antifluorite diberyllium carbide, Be-site Li; hybrid DFT (HSE06); transition level above valence band (0/-1) 0.05 eV; transition level below conduction band (0/-1) 1.86 eV
monoclinic C₁₆H₆O₈Pb₂ [C2/m], C vacancy defect, site 4i at 0.2 0 0.66; DD-RSH-CAM (remark: further charges may be stable); transition level above valence band (+1/0) 0.72 eV; transition level below conduction band (+1/0) 3.44 eV; transition level above valence band (0/-1) 3.59 eV; transition level below conduction band (0/-1) 0.57 eV; transition level above valence band (-1/-2) 3.98 eV; transition level below conduction band (-1/-2) 0.18 eV
rutile germanium oxide, oxygen divacancy (Vac_O–Vac_O); hybrid DFT (HSE06); transition level above valence band (+2/+1) 2.96 eV; transition level below conduction band (+2/+1) 0.78 eV; transition level above valence band (+1/0) 3.03 eV; transition level below conduction band (+1/0) 0.71 eV
triclinic Au₂K₂S₄Sn [P1̄], S vacancy defect, site 2i at 0.21 0.5 0.26; r2SCAN+rVV10 with HSE06 band edges (remark: further charges may be stable); transition level above valence band (+2/0) 0.70 eV; transition level below conduction band (+2/0) 1.97 eV